First-principles data

RePt3O6 [Cmmm] was studied in PBEsol, where its volume equals 11.2 Å³ per atom.